| Formula | Space group | Case | Functional | Remark | Result |
|---|---|---|---|---|---|
| intermetallic La<sub>3</sub>RhPd<sub>2</sub>Ga<sub>3</sub> | No. 189 | - | HSE06 | doubtful: it includes the strain energy of another functional's geometry | enthalpy of formation -0.97 eV per atom |
| ScHfAu4Si2 | Amm2 | - | r2SCAN | - | enthalpy of formation -0.49 eV per atom |
| Mg2Cd2S2TeSe | P4/mmm | - | PET-MAD-S 1.6 (machine-learned potential) | - | bulk modulus K 67 GPa |
| C<sub>2</sub>H<sub>12</sub>Ga<sub>2</sub>N<sub>2</sub> | No. 14 | at 4 gigapascals | r2SCAN+D3(BJ) | - | cell volume per atom 7.7 Å³/atom |
| CuGe2PdSr | I-4m2, #119 | - | MACE-MPA-0 (machine-learned potential) | - | VRH shear modulus G 29.03 GPa; VRH-averaged elastic modulus E 76.23 GPa; elastic stiffness constant C<sub>11</sub> 117.5 GPa; elastic stiffness constant C<sub>12</sub> 25.02 GPa; elastic stiffness constant C<sub>13</sub> 57.01 GPa; elastic stiffness constant C<sub>33</sub> 99.76 GPa |
| cesium dibromoiodide | No. 194 | - | WC | - | cell volume per atom 58.2 Å³/atom |
| calcium lead chloride Ca<sub>2</sub>PbCl<sub>6</sub> | No. 163 | - | DD-r2SCANH | - | calculated energy gap 6.67 eV |
| NaIn2Br3 | C2/c | C2 order with 56% unlike pairs | EV93 | - | average high-frequency dielectric constant 4.391; n<sub>∞</sub> (orientational average) 2.095 |